Computed values

PBEsol run on tetragonal RuTa3W2 (110) (#123), 4.5 Å film finished: E_surf = 3.05 J m-2